Hf₃RhCo₂Al₃, (101̄0) thin film, ~12 Å thick, indexed on the ordered crystal's axes, outermost Hf replaced by Nb | DFT (r2SCAN) | density of states within about 0.2 eV of the Fermi energy 0.748 states/eV per atom
Sr2CuO2Cl2 (I4/mmm), Te substituting for Cl, 1 in 10 | DFT (r2SCAN) (remark: doubtful) | density of states within about 0.4 eV of the Fermi energy 0.185 states/eV per atom